First-principles data

Compound, Space group, Case, Functional, Result
monoclinic C4 Nb1 Ta2 Ti1, Cm, -1.5% equibiaxial strain in (010), GGA-PBEsol, average volume per atom 10.5 Å³ per atom
bismuth tellurochloride, -, "2D sheet, uniaxially strained by -1.6% along a shortest lattice vector", GGA-PBEsol, lowest Γ-point phonon frequency excluding acoustic modes (imaginary reported as negative) 96.82 cm^-1